First-principles data

Q: What does r²SCAN give for Ag substituting for Mo in Mo3Al2C (P4132) (1 in 12)?
A: The energy of substitution is 1.91 eV.

Task: estimate the MACE-MPA-0 (machine-learned potential) result for a neutral v<sub>S</sub> center (site 2 of 2) in La4 Pt1 S2 Se1 (#10) (32-atom cell, chemical potentials of the pure elements).
Answer: formation energy 4.26 eV

Task: estimate the r²SCAN result for a neutral Te vacancy (site 1 of 3) in Pb8Se3Te5 (Pmm2) (32-atom cell, from the pure elements).
Answer: formation energy 2.26 eV

Q: What does GGA-PBEsol give for As1 La2 Se1 (#123)?
A: The formation energy per atom is -1.83 eV/atom.

Task: estimate the r²SCAN result for a neutral Ge<sub>i</sub> center in Ga1 Ge4 La2 Ni3 (#115) (30-atom cell, chemical potentials of the pure elements).
Answer: formation energy 2.54 eV

Q: What does HSE give for a neutral C interstitial in HfTi3C2 (P63/mmc) (48-atom cell) (remark: doubtful: the cells may differ in a second way, such as a distortion that only some of them made, so their differences needn't come from the stated change)?
A: The density of states N(E) averaged over approximately E<sub>F</sub> ± 0.4 eV is 0.372 states/eV per atom.

Q: What does optB88-vdW give for Pt2Pd8Sn (C2/m)?
A: The density of states N(E) averaged over approximately E<sub>F</sub> ± 0.4 eV is 1.171 states/eV per atom.

Q: What does GGA-PBEsol give for As substituting for O in BaAlBO3F2 (P-62c) (1 in 18)?
A: The total magnetic moment per cell is 1 Bohr magnetons and the maximum site-projected spin moment is 0.237 Bohr magnetons.